Computed values

| crystal | space group | theory | result |
|---|---|---|---|
| Rb3Na2MgF9 | P-3m1 | r²SCAN | ⟨q_Bader⟩(Rb) 0.91 e; ⟨q_Bader⟩(Na) 0.90 e; ⟨q_Bader⟩(Mg) 1.79 e; ⟨q_Bader⟩(F) -0.70 e |
| triclinic CoAu₂(CN)₈·8H₂O | P1̄, #2 | r2SCAN+rVV10 | ⟨q_Bader⟩(Co) 1.49 e; ⟨q_Bader⟩(Au) 0.87 e; ⟨q_Bader⟩(C) 0.92 e; ⟨q_Bader⟩(O) -1.26 e; ⟨q_Bader⟩(N) -1.35 e; ⟨q_Bader⟩(H) 0.64 e |